Simulation summary

With mBEEF, we obtain for the (10-10) face of Ag3Rh2Mg4 in P-3m1, trigonal (15.4-Å-thick slab) an electronic density of states near the Fermi level (within about 0.2 eV) of 0.360 states/eV per atom.
With optPBE-vdW, we obtain for the (110) face of InCuAg4 in P4/mmm, tetragonal (8.4-Å-thick slab) an electronic density of states near the Fermi level (within about 0.2 eV) of 0.396 states/eV per atom.
Calculations on the (10-10) face of SrBa in P-3m1, trigonal (14.7-Å-thick slab) with WC yield an electronic density of states near the Fermi level (within about 0.2 eV) of 1.843 states/eV per atom.
Calculations on a (10-10) film of SrMgGa4 (about 12 Å thick (on the ordered crystal's own axes), with Pb for the outermost Ga) with MS-PBEl (remark: doubtful) yield an electronic density of states near the Fermi level (within about 0.2 eV) of 0.407 states/eV per atom.
With DFT (PBEsol), we obtain for the (100) face of Ru2O5 in C2/m, monoclinic (7.7-Å-thick slab) an electronic density of states near the Fermi level (within about 0.2 eV) of 0.595 states/eV per atom.
With r2SCAN+SOC, we obtain for the (100) surface of La5P4Sb in C2/m (18.6 Å film) an electronic density of states near the Fermi level (within about 0.2 eV) of 0.145 states/eV per atom.
Calculations on a (11-20) film of AuBi2As (about 10 Å thick (on the ordered crystal's own axes), with Ni for the outermost Au) with DFT (LDA) (remark: doubtful) yield an electronic density of states near the Fermi level (within about 0.2 eV) of 0.609 states/eV per atom.
With DFT (PBEsol), we obtain for a (101) surface slab of Al4Cr (~12 Å thick ({215} of the parent tetragonal lattice)) an electronic density of states near the Fermi level (within about 0.2 eV) of 0.550 states/eV per atom and a largest local magnetic moment (spin contribution) of 2.017 μ_B.